Simulation summary

Q: What does HSE06 give for Cr3MnSe8 (R-3m) (-3% biaxial strain in the (0001) plane)?
A: The largest atomic spin magnetic moment is 3.563 μB.

Q: What does HSE06 give for TmNiGe (P63/mmc)?
A: The electronic DOS in a window of about ±0.2 eV centered on the Fermi energy is 0.439 states/eV per atom, the spin polarization near the Fermi level is -1.14 % and the largest atomic spin magnetic moment is 1.992 μB.

Task: estimate the PET-OMat-S+D3(BJ) (machine-learned potential) result for PtS2Cl6 (P-1) (under 1 GPa).
Answer: volume per atom 23.5 Å³ per atom

Task: estimate the PBEsol result for Rb2Sb2TeSe3 (P1).
Answer: volume per atom 37.4 Å³ per atom

Q: What does PET-OMat-S (machine-learned potential) give for NiAl2S4 (C2/m) (remark: not the ground state)?
A: The frequency of the lowest Γ-point optical mode (negative values denote imaginary frequencies) is 108.9 cm^-1.

Q: What does PBEsol give for Ta4Ru2NiAl9 (P4mm) (under biaxial strain of -1.5% in the (001) plane)?
A: The electronic DOS in a window of about ±0.4 eV centered on the Fermi energy is 0.663 states/eV per atom, the strain-induced change in total energy is 3.844 meV per atom and the mean in-plane stress (negative in compression) is -2.932 GPa.

Task: estimate the r²SCANh result for SnCdSeTe (P63mc) (on the lattice of SnZnSeTe).
Answer: calculated band gap Eg 0.82 eV

Q: What does SevenNet-0 (machine-learned potential) give for TiAlO3 (Pnma) (uniaxial strain ∥ [010]: +3%, transverse dimensions constant)?
A: The strain-induced change in total energy is 5.251 meV per atom and the uniaxial stress (+ tensile, − compressive) is 5.759 GPa.

Q: What does HSE06 give for rock-salt GaN (Fm-3m) (under biaxial strain of +1.5% in the (110) plane)?
A: The calculated band gap Eg is 1.63 eV.
In experiments on unstrained GaN (hexagonal, P63mc), the band gap is 3.45 eV.

Task: estimate the HSE06 result for RbLi2AsCl6 (R-3).
Answer: average electron effective mass 1.08 m_e

Task: estimate the PET-OMat-S (machine-learned potential) result for V2WAl (P42/mmc).
Answer: G_VRH 76.90 GPa, Young's modulus E in the Hill approximation 201.7 GPa, elastic tensor component C11 306.7 GPa, elastic tensor component C12 119.5 GPa, elastic tensor component C13 108.5 GPa and elastic tensor component C33 315.2 GPa

Q: What does r2SCAN give for BaFe2Ga5 (Immm)?
A: The volume per atom is 19.2 Å³ per atom.